DFT results

With r2SCAN+rVV10, we obtain for MoCo$_2$BiO$_4$NF$_2$ (I4mm) a site magnetic moment (max.) of 2.48 μ_B, a volume magnetization μ$_{0M}$ of 0.00 T and an energy gain of the FM state over the most stable alternative spin configuration of -39.4 meV per magnetic atom.